Computed values

Formula	System	Theory	Result
the gas-phase protolysis Cu(acac)2 + HN(CH3)2 → Cu(N(CH3)2)(acac) + Hacac	Hacac: acetylacetone (enol), acac: acetylacetonate	ωB97X-D3(BJ)	Cu-O distance (reacting bond in the first reactant) 1.92 Å; Cu-O Mayer bond order (reacting bond in the first reactant) 1.16; Hirshfeld charge on the Cu in the first reactant 0.65 e; H-N distance (reacting bond in the second reactant) 1.01 Å; H-N Mayer bond order (reacting bond in the second reactant) 0.98
reactant complex of the gas-phase protolysis Cu(dmap)2 + (CH3)2NNH2 → Cu(CH3N(CH3)NH)(dmap) + Hdmap	doublet; Hdmap: 1-dimethylamino-2-propanol, dmap: 1-dimethylamino-2-propoxide	ωB97X-D3(BJ)	Cu-O distance (bond that the reaction breaks) 1.91 Å; Cu-O Mayer bond order (bond that the reaction breaks) 1.00; H-N distance (bond that the reaction breaks) 1.02 Å; H-N Mayer bond order (bond that the reaction breaks) 0.96; Cu-N distance (bond that the reaction forms) 2.29 Å; Cu-N Mayer bond order (bond that the reaction forms) 0.24